Within scalar-relativistic r2SCAN, a pair of neutral V and Ga atoms in vacuum (lowest-lying electronic state obtained) is found to have a highest occupied molecular orbital (HOMO) energy at r = 1.2 Å of -3.82 eV, a highest occupied molecular orbital (HOMO) energy at r = 1.3 Å of -3.44 eV, a highest occupied molecular orbital (HOMO) energy at r = 1.4 Å of -3.94 eV, a highest occupied molecular orbital (HOMO) energy at r = 1.5 Å of -3.94 eV, a highest occupied molecular orbital (HOMO) energy at r = 1.6 Å of -3.97 eV and a highest occupied molecular orbital (HOMO) energy at r = 1.8 Å of -3.73 eV.